First-principles data

1. Cu2CdGeSe4(001) deposited on LiI(100): r2SCAN+rVV10 with HSE06 band edges valence band step from the substrate to the film 1.32 eV, conduction band step from the substrate to the film -2.81 eV